Simulation summary

Q: What does r2SCAN give for a neutral Si vacancy in AlTaCSi (R3m) (28-atom cell, from the pure elements)?
A: The formation enthalpy is 1.5 eV.

Q: What does LDA give for a neutral molybdenum-on-aluminum antisite in AlMoTi2 (Fm-3m) (pure-element reservoirs, 32-atom supercell) (remark: doubtful: it includes the strain energy of another functional's geometry)?
A: The formation enthalpy is 0.5 eV.

Q: What does PBEsol give for a neutral N vacancy (site 4 of 4) in TiMoN2 (P3m1) (32-atom cell, from the pure elements)?
A: The formation enthalpy is 3.3 eV.

Q: What does PBEsol give for a neutral tungsten vacancy defect in tungsten hemiboride (I4/mcm) (24-atom supercell at -2% equibiaxial strain parallel to (001), W-rich growth conditions) (remark: doubtful: it includes the strain energy of another functional's geometry)?
A: The formation enthalpy is 3.0 eV.

Task: estimate the PBE+D3(BJ) result for a neutral interstitial lithium atom in Cs2SiAs2 (Ibam) (pure-element reservoirs, 30-atom supercell) (remark: doubtful: it includes the strain energy of another functional's geometry).
Answer: formation enthalpy 0.9 eV

Task: estimate the PBEsol result for a neutral selenium-on-germanium antisite (next to 1 S and 2 Se) in a sheet of ordered GeS0.5Se0.5 (pure-element reservoirs, 32-atom supercell) (remark: doubtful).
Answer: formation enthalpy 1.5 eV

Q: What does WC give for a neutral Ni vacancy (site 2 of 2) in CoNi3Si8 (Cmmm) (24-atom cell, from the pure elements) (remark: doubtful: it includes the strain energy of another functional's geometry)?
A: The formation enthalpy is 2.7 eV.

Q: What does r2SCAN+rVV10 give for a neutral germanium-on-silicon antisite (site 7 of 9) in ordered Ge0.1Si0.9 (Cm) (30-atom simulation cell, Si-rich chemical potentials) (remark: doubtful: it includes the strain energy of another functional's geometry)?
A: The formation enthalpy is -0.1 eV.

Task: estimate the MACE-MPA-0 (machine-learned potential) result for a neutral Cd vacancy in CdZnSSe (R3m) (28-atom cell, from the pure elements).
Answer: formation enthalpy 2.5 eV

Task: estimate the PBE+D3(BJ) result for a neutral zinc-on-cadmium antisite (site 2 of 3) in ZnCd5O6 (P-3m1) (pure-element reservoirs, 36-atom supercell) (remark: doubtful: it includes the strain energy of another functional's geometry).
Answer: formation enthalpy -0.4 eV

Task: estimate the SevenNet-l3i5 (machine-learned potential) result for a neutral oxygen interstitial in ordered PbZr0.5Ti0.5O3 (Pmm2) (pure-element reservoirs, 30-atom supercell).
Answer: formation enthalpy 0.9 eV

Task: estimate the revPBE+D3(BJ) result for a neutral phosphorus vacancy defect (site 3 of 5) in ordered In0.6Al0.4P (Cm) (pure-element reservoirs, 30-atom supercell) (remark: doubtful: it includes the strain energy of another functional's geometry).
Answer: formation enthalpy 4.6 eV